Calculated properties

formula & space group & system & method & remark & result & lab value \\
\hline
orthorhombic HfSe4Sn & Imma, No. 74 & - & DFT (PBE) & - & density of states within about 0.4 eV of the Fermi level 0.226 states/eV per atom & - \\
cubic O2Ru & Pa-3, No. 205 & at a pressure of 6 GPa & PBEsol+SOC & - & density of states within about 0.4 eV of the Fermi level 0.528 states/eV per atom & - \\
body-centered cubic Al & - & - & RPBE & doubtful: it includes the strain energy of another functional's geometry & energy relative to the fcc structure 106.3 meV/atom & - \\
KMgSb & P4/nmm & - & DFT (PBE) & without LO-TO splitting & top optical phonon 258 cm⁻¹ & - \\
rhombohedral CCrHfSi & R3m, No. 160 & - & PET-OMat-S (machine-learned potential) & without LO-TO splitting & top optical phonon 625 cm⁻¹ & - \\
rhombohedral AlSSeTl & R3m, No. 160 & (0001) biaxial strain, ε∥ = +2.25%, ε⊥ = 0 & optB88-vdW & - & energy relative to the unstrained cell 9.323 meV/atom; mean in-plane stress, positive in tension 2.723 GPa & - \\
monoclinic HfMoO5 & Pm, No. 6 & -3% uniaxial deformation along [100] & DFT (PBE) & - & lattice constant a 3.845 Å; lattice constant b 3.801 Å; lattice constant c 6.660 Å; density 6.115 g/cm³; mean distance to the nearest neighbour 1.891 Å; shortest distance from O to its first shell of neighbours 1.768 Å & - \\
rock-salt LuN & - & -0.8% biaxial strain parallel to (001) & DFT (PBEsol) & - & density 12.26 g/cm³; mean distance to the nearest neighbour 2.330 Å; shortest distance from N to its first shell of neighbours 2.330 Å; longest distance from N to its first shell of neighbours 2.357 Å; strain normal to the (001) plane 0.336 % & unstrained LuN (NaCl type, Fm-3m): density 11.59 g/cm³ \\
Bi2TiAlO6 & Fm-3m & - & SevenNet-0 (machine-learned potential) & - & energy of formation -2.01 eV per atom & - \\
monoclinic ordered W0.5Mo0.5Se0.25Te1.75 & Pm, No. 6 & shear strain of +2.25% between the [010] and [001] directions & rVV10 & - & density of states within about 0.4 eV of the Fermi level 0.317 states/eV per atom; energy relative to the unstrained cell 0.845 meV/atom; shear stress 0.453 GPa & - \\
monoclinic C4Ta3Zr & C2/m, No. 12 & -0.5% biaxial strain parallel to (001) & DFT (r2SCAN) & - & longest distance from C to its first shell of neighbours 2.320 Å; strain normal to the (001) plane 0.248 % & - \\
orthorhombic ordered Mg0.25Zn0.75O & Amm2, No. 38 & -3.6% biaxial strain parallel to (010) & PET-MAD-S 1.6 (machine-learned potential) & - & energy relative to the unstrained cell 21.63 meV/atom; mean in-plane stress, positive in tension -8.130 GPa & - \\